Computed values

At the PET-MAD-S 1.6 (machine-learned potential) level, BaZnAsF (space group P4/nmm) shows a formation energy from the elements of -2.15 eV per atom.